{"compound": "Si at the Σ7 (321)[-111] symmetric tilt grain boundary in bcc W", "system": "substituting for W, 2.66 solute atoms per nm²", "method": "PBEsol + Landauer transport", "remark": "the same calculation in r2SCAN missed its lab check on pure metals' clean boundaries; may not be converged", "added area-specific resistance vs. the undoped boundary [fΩ m²]": 0.43, "resistance–area product (RA) [fΩ m²]": 1.53, "⟨R⟩, average electron reflection probability [%]": 58.3, "Landauer–Büttiker conductance per unit area [×10¹⁵ S/m²]": 0.3809}
{"compound": "Cl at the Σ19 (331)[1-10] symmetric tilt CSL boundary in fcc Cu", "system": "substitutional at Cu site, 3.59 solute atoms/nm²", "method": "r2SCAN + Landauer transport", "remark": "this method missed its lab check on pure metals' clean boundaries; the solute changed the boundary's structure; may not be converged", "added area-specific resistance vs. the undoped boundary [fΩ m²]": 0.31, "resistance–area product (RA) [fΩ m²]": 0.564, "⟨R⟩, average electron reflection probability [%]": 39.5, "Landauer–Büttiker conductance per unit area [×10¹⁵ S/m²]": 0.7002}
{"compound": "zinc at a Σ5 (001) twist boundary in body-centered cubic molybdenum", "system": "substitutional at Mo site, 2.01 solute atoms/nm²", "method": "PBEsol + Landauer transport", "remark": "the same calculation in r2SCAN missed its lab check on pure metals' clean boundaries; may not be converged", "added area-specific resistance vs. the undoped boundary [fΩ m²]": 0.040, "resistance–area product (RA) [fΩ m²]": 1.11, "⟨R⟩, average electron reflection probability [%]": 58.6, "Landauer–Büttiker conductance per unit area [×10¹⁵ S/m²]": 0.5277}
{"compound": "fcc Ir Σ27 (1 -4 1)/(-11 -4 5) asymmetric grain boundary (θ = 35.4°) with interstitial O", "system": "MLFF-screened site, rank 1 out of 123 counting from the most stable, areal solute concentration 1.06 atoms/nm²", "method": "LAK + Landauer transport", "remark": "the same calculation in r2SCAN missed its lab check on pure metals' clean boundaries", "added area-specific resistance vs. the undoped boundary [fΩ m²]": 0.040, "resistance–area product (RA) [fΩ m²]": 0.689, "mean electron reflectivity seen from the (1 -4 1) grain [%]": 58.4, "mean electron reflectivity seen from the (-11 -4 5) grain [%]": 57.6, "Landauer–Büttiker conductance per unit area [×10¹⁵ S/m²]": 0.8414}